Calculated properties

PET-OMAD-S (machine-learned potential) predicts that ordered In<sub>0.8</sub>Al<sub>0.2</sub>P<sub>0.2</sub>Sb<sub>0.8</sub> (Imm2) has a volume per atom of 31.2 Å3/atom.
BEEF-vdW gives indium(I) selenide (P6<sub>3</sub>/mmc) (remark: doubtful: it includes the strain energy of another functional's geometry) a heat of formation of -0.28 eV/atom.